Computed values

Q: What does r²SCAN with HSE06 band edges give for NiSi2/Si(001)?
A: The n-type barrier height is 0.265 eV and the p-type barrier height is 0.854 eV.
Measurements on NiSi2 on Si find a Schottky barrier for electrons of 0.66 eV (n-type Si, polycrystalline silicide, same on (111) and (100)) and a Schottky barrier for holes of 0.33 eV (single crystal, film, (111) face, epitaxial, 7-fold type B interface).